Calculations on Y3C (C2/m, #12) with r2SCAN+D4 yield a density of 4.48 g/cm³, an energy above competing phases of 53 meV/atom and a states at Fermi level of 0.63 per eV per atom.

Calculations on Sr2P (R-3m, #166) with DFT (r2SCAN) (remark: the magnetic order is undecided) yield a largest atomic moment of 0.07 μB, a magnetisation of 0.07 T and a size of the spin polarisation at Fermi level of 30 %.

Calculations on Ga9As8N (P1, #1) with DFT (r2SCAN) yield an energy of formation of -0.39 eV per atom.

Calculations on Hf3TaVSi3N (P-31m) with DFT (r2SCAN) (remark: the magnetic order is undecided) yield a net moment of 0.02 μB per atom.

With DFT (r2SCAN), we obtain for a NaPaPd6(100) slab (P4/mmm, #123) a surface energy of 1.23 J/m².

Calculations on an inverse perovskite Ba3PbN(221) slab with DFT (r2SCAN) yield a work function of 2.37 eV.

Calculations on columbite-type CaNb2O6 with DFT (r2SCAN) yield a density of 4.72 g/cm³, an energy above competing phases of -34 meV/atom and a cohesive energy of 6.66 eV/atom. Experiment gives it a density of 4.72 g/cm³.

Calculations on V3As2O9 (P4bm, #100) with r2SCAN+U (remark: the magnetic order is undecided) yield a net moment of 0.00 μB per atom.

Calculations on Mg12As3N5 (Ia-3d, #230) with r2SCAN+rVV10 yield a net moment of 0.00 μB per atom.

Calculations on a Li2MgGeSe4(001) slab (I-42m, #121) with r2SCAN+rVV10 yield an ionization potential of 4.79 eV.

Calculations on Ba3PtZrSe4S2 (Cc, #9) with DFT (r2SCAN) yield a shear modulus of 22 GPa and a Young's modulus of 56 GPa.

With DFT (r2SCAN), we obtain for Zr2Ge2As (Amm2) a density of 6.96 g/cm³, an energy above competing phases of 53 meV/atom, a cohesive energy of 5.26 eV/atom and a states at Fermi level of 0.31 per eV per atom.

With r2SCAN+rVV10, we obtain for Ba2Sr2Sn3O10 (Cmce, #64) a volume of 14.3 Å³ per atom.

With optB86b-vdW, we obtain for Ca2Dy15I16Cl31 (P1, #1) (remark: 4f moments left out) a net moment of 0.00 μB per atom.

Calculations on MoTcGe2Si2 (P21/c) with DFT (r2SCAN) yield an energy of formation of -0.30 eV per atom.

Calculations on a TlAlO2(110) slab (Pna2_1, #33) with DFT (r2SCAN) yield an ionization potential of 5.34 eV.

Calculations on K2B3C13 (P6/mmm) with DFT (r2SCAN) yield an energy of formation of -0.11 eV per atom.

Calculations on a Pb2TiO2F4(120) slab (Aea2, #41) with DFT (r2SCAN) yield a surface energy of 0.56 J/m².

Calculations on Sc2Zr2Tl4C3 (P-3m1, #164) with DFT (r2SCAN) yield a density of 8.70 g/cm³, a cohesive energy of 5.17 eV/atom and a states at Fermi level of 0.345 per eV per atom.

Calculations on Ca3V17O20 (R-3m, #166) with r2SCAN+U yield a density of 5.16 g/cm³ and an energy above competing phases of 39 meV/atom.

With DFT (r2SCAN), we obtain for Pt10Au3Zn3 (Pmma, #51) a volume of 15.3 Å³ per atom.

Calculations on Mg3Pt (P6_3/mmc, #194) with DFT (r2SCAN) yield a shear modulus of 25 GPa and a Young's modulus of 68 GPa.

With DFT (r2SCAN), we obtain for a VNi2Be(100) slab (P4/mmm, #123) (without spin polarization) a surface energy of 3.09 J/m².

Calculations on Sb(TeO3)Cl (Pnma, #62) with r2SCAN+D4 yield a volume of 18.3 Å³ per atom.

With DFT (PBEsol), we obtain for Bi2Ru2O7 (Fd-3m) an energy of formation of -1.19 eV per atom.

With r2SCAN+rVV10, we obtain for CsIrTe2 (R-3m) a shear modulus of 29 GPa and a Young's modulus of 73 GPa.

Calculations on a Hf9GaGe4(116) slab (I4/mcm, #140) with DFT (r2SCAN) yield a surface energy of 2.00 J/m².

With DFT (r2SCAN), we obtain for a Sc4ZrNb3Al6(10-13) slab (P6mm, #183) a surface energy of 1.94 J/m².

Calculations on CsAgTe (P2_13, #198) with DFT (r2SCAN) yield a bulk modulus of 24 GPa.

Calculations on Cu3Au-type HfPt3 with DFT (r2SCAN) yield a density of 19.72 g/cm³, an energy above competing phases of -143 meV/atom, a cohesive energy of 7.00 eV/atom and a states at Fermi level of 0.05 per eV per atom.

With DFT (r2SCAN), we obtain for Y2AuGaO5 (P31m, #157) a net moment of 0.00 μB per atom.

Calculations on a Ti8CN2(100) slab (C2/m, #12) with DFT (r2SCAN) yield a work function of 3.67 eV.